We ran LDA on Pd5Co3 (P4/mmm, no. 123) and found that its near-Fermi-level density of states (DOS, window half-width ≈ 0.4 eV) is 1.169 states/eV per atom, its spin polarization around the Fermi energy is -65.58 % and its largest local spin magnetic moment μ_spin is 1.953 μ_B.
We ran PBEsol on a neutral Mo-on-Nb antisite defect in MoW6Nb (P4/mmm, no. 123) (32-atom cell) and found that its near-Fermi-level density of states (DOS, window half-width ≈ 0.4 eV) is 0.452 states/eV per atom.
When Co substituting for Ni in Y2NiAl4Si2 (C2/m) (1 in 4) is calculated with LDA, the near-Fermi-level density of states (DOS, window half-width ≈ 0.4 eV) is 0.325 states/eV per atom.
We ran r²SCAN on F on the O site (site 3 of 3) in Fe3YBa2O8 (P4/mmm, no. 123) (12.5% F) (remark: not the ground state) and found that its near-Fermi-level density of states (DOS, window half-width ≈ 0.4 eV) is 0.266 states/eV per atom, its spin polarization around the Fermi energy is -86.09 %, its net μ_spin per cell is 13.54 μ_B and its largest local spin magnetic moment μ_spin is 3.753 μ_B.
When S on the O site (site 3 of 4) in MoTiV2O8 (Cmm2, no. 35) (1 in 16) is calculated with MS-PBEl, the near-Fermi-level density of states (DOS, window half-width ≈ 0.4 eV) is 0.285 states/eV per atom, the spin polarization around the Fermi energy is 91.86 %, the net μ_spin per cell is 8 μ_B and the largest local spin magnetic moment μ_spin is 1.786 μ_B.
We ran r2SCAN+D3(BJ)-ATM on Sr5As3 (P6_3/mcm, no. 193) and found that its near-Fermi-level density of states (DOS, window half-width ≈ 0.4 eV) is 0.248 states/eV per atom.
When Ni on the Si site in xifengite (Fe5Si3) (1 in 12) is calculated with HSEsol, the near-Fermi-level density of states (DOS, window half-width ≈ 0.4 eV) is 0.255 states/eV per atom, the spin polarization around the Fermi energy is -33.18 %, the net μ_spin per cell is 47.78 μ_B and the largest local spin magnetic moment μ_spin is 3.121 μ_B.
When ReFe (Pmma) is calculated with r²SCAN, the near-Fermi-level density of states (DOS, window half-width ≈ 0.4 eV) is 0.938 states/eV per atom.
When a neutral In-site vacancy in In4La3Ge (I4/mcm, no. 140) (32-atom cell) is calculated with PBEsol, the near-Fermi-level density of states (DOS, window half-width ≈ 0.4 eV) is 0.669 states/eV per atom.
When Rh on the Mo site in MoP2 (Cmc2_1, no. 36) (1 in 12) is calculated with r2SCAN+SOC (remark: doubtful: the average over energy may be far from the value at the Fermi level itself, and can even change the other way), the near-Fermi-level density of states (DOS, window half-width ≈ 0.4 eV) is 0.179 states/eV per atom.
We ran PBEsol on Cd on the Ca site in Ca4GeP (P4/mmm, no. 123) (1 in 16) and found that its near-Fermi-level density of states (DOS, window half-width ≈ 0.4 eV) is 0.428 states/eV per atom.
We ran r²SCAN on Al on the Ga site (site 2 of 2) in Ga3V (I4/mmm, no. 139) (1 in 27) and found that its near-Fermi-level density of states (DOS, window half-width ≈ 0.4 eV) is 0.235 states/eV per atom.